Computed values

NbSTe, nanosheet | DFT-r2SCAN (remark: doubtful) | workfunction 5.08 eV
Pt3Se4Te2, nanosheet, -1% biaxial strain in its plane | DFT-PBE (remark: doubtful) | workfunction 4.67 eV